compound  symmetry  method  electron density-of-states effective mass [m_e]  conduction band effective density of states Nc at room temperature [per cm³]  E_CB2 − E_CB1 [eV]  hole mass [m_e]  density-of-states mass md* for holes [m_e]  effective density of states in the valence band at room temperature [per cm³]
Pr(OH)2Cl  P21/m  DFT-r2SCAN  0.96  2.3e+19  0.61  1.7  1.8  6e+19